Computed values

| formula | case | functional | remark | reaction energy of ligand uptake [eV] |
|---|---|---|---|---|
| clean α-Al₂O₃(0001) | reaction AlCl3(NMe3)* + NMe3(g) → AlCl3(NMe3)2* at a top Al atom (originally bonded to 3 O), cell area 1.37 nm² | RPBE//r2SCAN+rVV10 | not checked against measurements; a state may be metastable | 0.24 |
| fivefold-coordinated site on FeF₃(011̄2) | reaction FeCl* + F* + SiCl4(g) → FeCl2* + SiFCl3(g) at a top Fe atom (originally bonded to 5 F), cell area 1.33 nm² | HSE06-D3(BJ)//r2SCAN+rVV10 | not checked against measurements; a state may be metastable | -0.15 |
| ZnF₂(110) facet | reaction Zn* + THF(g) → Zn(THF)* at a top Zn atom (originally bonded to 5 F), cell area 1.65 nm² | HSE06-D3(BJ)//r2SCAN+rVV10 | not checked against measurements | -1.34 |
| F-terminated bixbyite Y₂O₃(111) (3.1 F nm⁻²) | reaction Y* + F* + H2(g) → YH* + HF(g) at a top Y atom (originally bonded to 3 O and 3 F), cell area 1.94 nm² | ωB97M-V//r2SCAN+rVV10 | not checked against measurements | 2.38 |
| HfF₄(100) facet | reaction Hf(NH2)2* + F* + NH3(g) → Hf(NH2)3* + HF(g) at a top Hf atom (originally bonded to 6 F), cell area 1.52 nm² | HSE06-D3(BJ)//r2SCAN+rVV10 | not checked against measurements | 0.82 |
| β-ZrF4(-111) | reaction ZrI* + F* + SiI4(g) → ZrI2* + SiFI3(g) at a top Zr atom (originally bonded to 6 F), 1.80 nm² cell | r2SCAN+rVV10 | not checked against measurements | 0.25 |
| BaF₂(111) facet | reaction Ba* + F* + H(Me2amd)(g) → Ba(Me2amd)* + HF(g) (Me2amd = N,N'-dimethylacetamidinate) at a top Ba atom (originally bonded to 7 F), cell area 1.48 nm² | HSE06-D3(BJ)//r2SCAN+rVV10 | not checked against measurements | 1.15 |
| fluorinated monoclinic HfO2(-111), with 18.3 F per nm² | reaction Hf* + F* + H2(g) → HfH* + HF(g) at a top Hf atom (originally bonded to 6 F; already out on the surface, 6.3 Å from its lattice site), in a rebuilt form of the surface, 1.31 nm² cell | HSE06-D3(BJ)//r2SCAN+rVV10 | not checked against measurements; the surface has many rebuilt forms, and lower ones may exist; the surface is metastable, as it has a lower form | 2.09 |
| α-AlF3(01-12) at its sixfold site | reaction AlI2* + F* + HI(g) → AlI3* + HF(g) at a top Al atom (originally bonded to 6 F), 1.92 nm² cell | ωB97M-V//r2SCAN+rVV10 | not checked against measurements; a state may be metastable | 2.18 |
| GaN(0001) with F at three quarters of a monolayer relative to the top Ga layer | reaction Ga* + F* + H2(g) → GaH* + HF(g) at a top Ga atom (originally bonded to 3 N and 3 F), cell area 1.40 nm² | rev-vdW-DF2//r2SCAN+rVV10 | not checked against measurements; the polar slab has an unscreened field | 0.84 |
| fluorinated (110) face of rutile-phase SnO₂ carrying 9.3 fluorine atoms per square nanometer | reaction Sn(C2H5)3* + F* + C2H6(g) → Sn(C2H5)4* + HF(g) at a top Sn atom (originally bonded to 5 O and 1 F), cell area 1.29 nm² | HSE06-D3(BJ)//r2SCAN+rVV10 | not checked against measurements; a state may be metastable; sensitive to the slab's thickness | 2.43 |
| YF₃(010) with a single YF₃ unit added | reaction Y(CH3)2* + F* + Al(CH3)3(g) → Y(CH3)3* + AlF(CH3)2(g) at the added Y atom (originally bonded to 6 F), cell area 1.66 nm² | r2SCAN+rVV10 | not checked against measurements | 1.09 |
| F-terminated bixbyite In₂O₃(111) (3.4 F nm⁻²) | reaction In(dmae)* + F* + Hdmae(g) → In(dmae)2* + HF(g) (dmae = 2-dimethylaminoethoxide) at a top In atom (originally bonded to 3 O and 3 F), cell area 1.78 nm² | ωB97M-V//r2SCAN+rVV10 | not checked against measurements; a state may be metastable; crowded by its periodic images | -0.31 |
| clean MgO(100) | reaction MgCl2* + DME(g) → MgCl2(DME)* (DME = 1,2-dimethoxyethane) at a top Mg atom (originally bonded to 5 O), cell area 1.41 nm² | rev-vdW-DF2//r2SCAN+rVV10 | not checked against measurements; a state may be metastable | -1.08 |
| SrF2(111) | reaction Sr* + CO(g) → Sr(CO)* at a top Sr atom (originally bonded to 7 F), 1.29 nm² cell | RPBE//r2SCAN+rVV10 | not checked against measurements | -0.03 |